Simulation summary

compound	symmetry	case	theory	adsorption height of O relative to the highest film atom [angstrom]	d_min(O_ads–Co) [angstrom]
cobalt	P63/mmc	free-standing 0.79 nm thick (0001) film, 4 atomic layers, with 9.6 O atoms/nm² adsorbed in an ordered layer on the top face	DFT (PBEsol)	1.05	1.80